Computed values

compound	symmetry	system	theory	E_surf [J m⁻²]
W2MoGe2Si4	Fmm2, no. 42	(100) surface, 4.6 Å thick	PET-OMAD-S (machine-learned potential)	1.98